Computed values

[r2SCAN+rVV10] non-crystalline Si3N4 with 4.3 surface NH2 and 4.3 surface NH per square nanometer, reaction N-H* + MoO2Cl2 → N-MoO2Cl* + HCl at a full inhibitor layer of CF3C2H4SH (bound by CF3C2H4SH + NH2* → C3H4SF3* + NH3; 3.4 per nm²), 1.16 nm² supercell (remark: an unconfirmed saddle; one patch of a glass that a learned potential made; the slab has a lower form): Bader net atomic charge of the reacting N at the saddle point = -1.98 e, Bader net atomic charge of the reacting H at the saddle point = 0.43 e, Bader net atomic charge of the reacting Mo at the saddle point = 2.49 e, Bader net atomic charge of the reacting Cl at the saddle point = -0.57 e